HSE06 run on wurtzite GaN [P63mc, No. 186], In-for-Ga substitution paired with a Li-for-Ga substitution (InGa–LiGa), Q = 0, S = 1, ~C1 finished: net unpaired spin on all gallium atoms combined = -0.04 electrons, net unpaired spin on all indium atoms combined = 0.00 electrons, net unpaired spin on all lithium atoms combined = 0.06 electrons, net unpaired spin on all nitrogen atoms combined = 1.98 electrons
r2SCAN+rVV10 run on (001)-oriented polar orthorhombic Hf0.5Zr0.5O2 film (space group Pca2_1) between two short-circuited RuAl(110) electrodes, 8 cation planes thick, ordered alloy, CsCl-type RuAl strained to fit the film, abrupt single-domain model, polarization counted from cubic fluorite, with 1/2 O removed and 1/2 N added for each outermost cation at its top interface, polarized away from the top interface (remark: not checked against measurements) finished: zero-field out-of-plane polarisation of the structure at the film centre, referenced to the cubic fluorite phase = 54.7 μC/cm2, electric flux density at the center of the film = 54.7 μC/cm2, out-of-plane strain εzz in the middle of the film (vs. bulk at the same in-plane lattice constants) = -0.1 %, mean out-of-plane polar cation–anion displacement δz in the bulk crystal = 0.29 Å
optB88-vdW//rev-vdW-DF2 run on NH3* → NH2* + H* on Ir(211) at a MeCp precoverage of 1.6 nm⁻², lateral cell area: 1.82 nm² (remark: the same calculation in rev-vdW-DF2 missed its lab check on clean surfaces' barriers; the clean surface's cell may differ in width) finished: ΔETS relative to the clean surface (gas-phase reference for both) = 0.27 eV
r2SCAN run on amorphous InGaZnO4, In atom (with a share of the trapped electrons; neighbours O at 2.17, 2.22 and 2.23 Å; nearest metal Zn at 2.58 Å; 1.42 Å from the defect) at an O vacancy with one H 2.7 Å away (charge -1; as H on metal; the missing O was bonded to 1 In and 3 Zn; the metals nearest to the vacant site are In at 1.4 Å, Zn at 2.2 Å, Zn at 2.4 Å, Zn at 3.0 Å and In at 3.2 Å) (remark: a learned potential made the glass; metals trap two of the electrons, and in HSE06 such forms are almost never as stable as charge +1; includes a lasting rearrangement of the glass) finished: change in atomic-sphere s occupancy Δns (same atom, with the defect minus without) = 0.23
HSE06 on r2SCAN geometries run on amorphous indium zinc oxide with an atomic In:Zn ratio of 5:1, O atom (bonded to 3 In and 1 Zn; 3.17 Å from the defect) at interstitial H (charge -1; as H on metal; nearest metals In at 1.9 Å, In at 1.9 Å, In at 3.2 Å, In at 3.2 Å and In at 3.5 Å) (remark: such values missed their lab check; a learned potential made the glass; usually not the lowest form at this charge; includes a lasting rearrangement of the glass) finished: oxygen-17 quadrupolar coupling C_Q = -1.69 MHz
optB86b-vdW run on 1L CdCl2 on 1L HfSe2 in parallel orientation with AbC BcA registry, stacking listed bottom to top, anions in uppercase, layers strained to a common in-plane lattice constant (remark: not checked against measurements; sensitive to the choice of valence shells) finished: bilayer energy minus that of the AbC AbC stacking sequence = 9.74 meV per unit cell, interlayer distance between facing atomic planes = 3.116 Å
HSE06 run on interstitial O near the a-HfO2/a-InGaZnO4 interface, 0.8 Å into the amorphous InGaZnO4 from interface 2, bonded to 1 Hf + 1 In + 1 O at charge +1, bonded to 1 Ga + 2 Hf at charge -2 (remark: one site in one model; a metastable level; the glass itself may hold the carrier; includes a wider rearrangement of the stack; the defect moves or rebonds away from this site; not converged with the cell's size; its depth differs with its charge; this method missed its lab check) finished: (-1/-2) charge transition level above the a-InGaZnO4 VBM = 1.70 eV, depth of the (-1/-2) defect level below the conduction band edge of amorphous InGaZnO4 = 0.93 eV, (-1/-2) charge transition level above the a-HfO2 VBM = 1.16 eV, depth of the (-1/-2) defect level below the conduction band edge of amorphous HfO2 = 4.39 eV
DD-RSH-CAM run on monoclinic WO3 [P21/c, No. 14], Pd-for-W substitution (PdW) finished: nearest-neighbour Pd–O distance, charge state +1 = 1.86 Å, Pd dopant offset from the lattice site at q = +1 = 0.44 Å, nearest-neighbour Pd–O distance, charge state -1 = 1.89 Å, Pd dopant offset from the lattice site at q = -1 = 0.29 Å, nearest-neighbour Pd–O distance, charge state -2 = 1.90 Å, Pd dopant offset from the lattice site at q = -2 = 0.17 Å